First-principles data

Q: What does SevenNet-0 (machine-learned potential) give for FeCoNi in Imm2 (remark: without LO-TO splitting)?
A: The highest phonon wavenumber at q = 0 (without LO–TO splitting) is 218 cm^-1.